Simulation summary

- CuFe2S3 (Pnma), P substituting for S (next to 2 Cu and 2 Fe), 1 in 12: optB88-vdW (remark: doubtful: the run may have ended in a false, metastable or unconverged electronic or spin state) density of states within about 0.4 eV of the Fermi level 0.709 states/eV per atom